Computed values

B3LYP-D4/C-PCM run on fifth transition state in the aqueous cleavage of the Si-N bond of SiF2-NH in the ring SiF2NH(SiH2NH) (a cluster model of silicon nitride) by H3PO4, 3 further explicit waters, etchant at 1 mol/L, associative path; at this point: Si-N breaks finished: internuclear distance of the scissile Si–N bond to the leaving group = 2.820 Å, modulus of the imaginary frequency ω_i = 68 cm-1
r²SCAN run on wurtzite GaN, B–vacancy complex (B_Ga–Va_Ga), charge -1, C1 symmetry, local vibrational mode: the 6th highest of 6 found about its light atoms, mostly of atoms other than the defect's B, in a phonon gap (remark: its lab check passed, but had no case like this) finished: harmonic frequency ω = 359 cm-1, harmonic vibrational frequency with the defect's ¹¹B replaced by ¹⁰B = 360 cm-1, harmonic wavenumber after ¹⁴N → ¹⁵N isotope substitution at an N site 1.59 Å from the defect B atom = 353 cm-1
LDA run on sphalerite-type Al₀.₆₇Sc₀.₃₃N with Zn and Hf occupying 8.33% and 8.33% of the cation sublattice, respectively, σ = 0, single SQS configuration, Al₂₄Sc₁₆Hf₄Zn₄N₄₈ (remark: not checked against measurements) finished: energy difference from the wurtzite phase, E − E_wurtzite = 121.7 meV per formula unit
PBEsol + non-self-consistent spin-orbit coupling on rescaled r²SCAN geometries run on OsSi (Pm-3m), free-standing 1.15 nm diameter [100] nanowire, 24 atoms per repeat, as Os12Si12 (remark: run without spin, though it may be magnetic) finished: DOS at E_F = 0.637 states/(eV atom)